Computed values

Crystal & Symmetry & Theory & Result \\
\hline
Zn$_{2}$Y$_{6}$Ga$_{3}$Si & I4mm & SevenNet-l3i5 (machine-learned potential) & arithmetic mean of the Voigt and Reuss shear moduli 17.72 GPa; VRH-averaged elastic modulus E 48.73 GPa; elastic modulus C$_{11}$ 95.24 GPa; elastic modulus C$_{12}$ 39.96 GPa; elastic modulus C$_{13}$ 58.85 GPa; elastic modulus C$_{33}$ 79.12 GPa \\
CuCNTe & R3m & PET-OMAD-S (machine-learned potential) & arithmetic mean of the Voigt and Reuss shear moduli 12.98 GPa; VRH-averaged elastic modulus E 35.28 GPa; elastic modulus C$_{11}$ 51.22 GPa; elastic modulus C$_{12}$ 28.08 GPa; elastic modulus C$_{13}$ 24.78 GPa; elastic modulus C$_{33}$ 152.2 GPa \\
CuGa2AsS2 & I-4m2 & DFT (PBEsol) & arithmetic mean of the Voigt and Reuss shear moduli 38.13 GPa; VRH-averaged elastic modulus E 98.60 GPa; elastic modulus C$_{11}$ 142.5 GPa; elastic modulus C$_{12}$ 33.91 GPa; elastic modulus C$_{13}$ 62.53 GPa; elastic modulus C$_{33}$ 111.5 GPa \\
Zr$_{2}$TiMo$_{3}$N$_{6}$ & P312 & PET-OMat-S (machine-learned potential) & arithmetic mean of the Voigt and Reuss shear moduli 162.0 GPa; VRH-averaged elastic modulus E 407.8 GPa; elastic modulus C$_{11}$ 434.5 GPa; elastic modulus C$_{12}$ 166.6 GPa; elastic modulus C$_{13}$ 186.9 GPa; elastic modulus C$_{33}$ 628.2 GPa \\
ordered K$_{0.5}$Na$_{1.5}$PtH$_{2}$ & P$\bar{4}$m2 & WC & arithmetic mean of the Voigt and Reuss shear moduli 8.42 GPa; VRH-averaged elastic modulus E 22.45 GPa; elastic modulus C$_{11}$ 43.23 GPa; elastic modulus C$_{12}$ 18.39 GPa; elastic modulus C$_{13}$ 13.72 GPa \\
TiGaAl & P$\bar{6}$m2 & PET-OMAD-S (machine-learned potential) & arithmetic mean of the Voigt and Reuss shear moduli 53.95 GPa; VRH-averaged elastic modulus E 138.9 GPa; elastic modulus C$_{11}$ 172.1 GPa; elastic modulus C$_{12}$ 94.76 GPa; elastic modulus C$_{13}$ 67.95 GPa; elastic modulus C$_{33}$ 175.4 GPa \\
Zr3AgAu5Al3 & Imm2 & PET-OMat-S (machine-learned potential) & arithmetic mean of the Voigt and Reuss shear moduli 22.30 GPa; VRH-averaged elastic modulus E 63.20 GPa; Poisson's ratio from the Hill-averaged bulk and shear moduli 0.417; longitudinal wave speed c$_{L}$ in a polycrystal 3.794 km s⁻¹; polycrystalline transverse sound velocity 1.430 km s⁻¹; Debye temperature from elastic wave velocities 183.1 K \\
Pd3CuAg2O6 & P2/m & SevenNet-0 (machine-learned potential) & arithmetic mean of the Voigt and Reuss shear moduli 20.51 GPa; VRH-averaged elastic modulus E 58.33 GPa; Poisson's ratio from the Hill-averaged bulk and shear moduli 0.422; longitudinal wave speed c$_{L}$ in a polycrystal 4.609 km s⁻¹; polycrystalline transverse sound velocity 1.696 km s⁻¹; Debye temperature from elastic wave velocities 240.9 K \\
Mg$_{2}$Cd$_{3}$ZnTe$_{6}$ & P$\bar{4}$m2 & PET-MAD-S 1.6 (machine-learned potential) & arithmetic mean of the Voigt and Reuss shear moduli 14.08 GPa; VRH-averaged elastic modulus E 37.66 GPa; elastic modulus C$_{11}$ 61.48 GPa; elastic modulus C$_{12}$ 20.54 GPa; elastic modulus C$_{13}$ 32.89 GPa; elastic modulus C$_{33}$ 51.47 GPa \\
Ti2CoP & Amm2 & SevenNet-0 (machine-learned potential) & arithmetic mean of the Voigt and Reuss shear moduli 47.13 GPa; VRH-averaged elastic modulus E 129.9 GPa; Poisson's ratio from the Hill-averaged bulk and shear moduli 0.378; longitudinal wave speed c$_{L}$ in a polycrystal 6.553 km s⁻¹; polycrystalline transverse sound velocity 2.903 km s⁻¹; Debye temperature from elastic wave velocities 406.9 K \\
Rb$_{2}$CaCdAs$_{2}$ & P$\bar{4}$m2 & PET-MAD-S 1.6 (machine-learned potential) & arithmetic mean of the Voigt and Reuss shear moduli 15.63 GPa; VRH-averaged elastic modulus E 38.96 GPa; elastic modulus C$_{11}$ 55.31 GPa; elastic modulus C$_{12}$ 11.86 GPa; elastic modulus C$_{13}$ 14.79 GPa; elastic modulus C$_{33}$ 38.75 GPa \\
Ta$_{6}$AlSn & Pm$\bar{3}$ & MACE-MPA-0 (machine-learned potential) & arithmetic mean of the Voigt and Reuss shear moduli 70.83 GPa; VRH-averaged elastic modulus E 188.0 GPa; elastic modulus C$_{11}$ 306.4 GPa; elastic modulus C$_{12}$ 118.4 GPa; elastic modulus C$_{44}$ 58.55 GPa; Poisson's ratio from the Hill-averaged bulk and shear moduli 0.327 \\
AlB$_{3}$P$_{3}$As & Pm & DFT-LDA & arithmetic mean of the Voigt and Reuss shear moduli 100.0 GPa; VRH-averaged elastic modulus E 240.3 GPa; Poisson's ratio from the Hill-averaged bulk and shear moduli 0.202; Vickers hardness predicted by an empirical model 15.10 GPa; longitudinal wave speed c$_{L}$ in a polycrystal 8.872 km s⁻¹; polycrystalline transverse sound velocity 5.424 km s⁻¹ \\
Cs$_{5}$AgI$_{4}$ & I4/mmm & PET-MAD-S 1.6 (machine-learned potential) & arithmetic mean of the Voigt and Reuss shear moduli 4.43 GPa; VRH-averaged elastic modulus E 11.17 GPa; elastic modulus C$_{11}$ 13.73 GPa; elastic modulus C$_{12}$ 8.84 GPa; elastic modulus C$_{13}$ 0.94 GPa; elastic modulus C$_{33}$ 21.08 GPa \\
VFe$_{4}$AlPb$_{2}$ & R$\bar{3}$m & PET-OMat-S (machine-learned potential) & arithmetic mean of the Voigt and Reuss shear moduli 40.17 GPa; VRH-averaged elastic modulus E 109.4 GPa; elastic modulus C$_{11}$ 188.2 GPa; elastic modulus C$_{12}$ 101.3 GPa; elastic modulus C$_{13}$ 101.7 GPa; elastic modulus C$_{33}$ 204.0 GPa \\
NbNiAg & P6$_{3}$/mmc & MACE-MPA-0 (machine-learned potential) & arithmetic mean of the Voigt and Reuss shear moduli 52.31 GPa; VRH-averaged elastic modulus E 143.1 GPa; elastic modulus C$_{11}$ 282.3 GPa; elastic modulus C$_{12}$ 159.1 GPa; elastic modulus C$_{13}$ 104.3 GPa; elastic modulus C$_{33}$ 325.0 GPa \\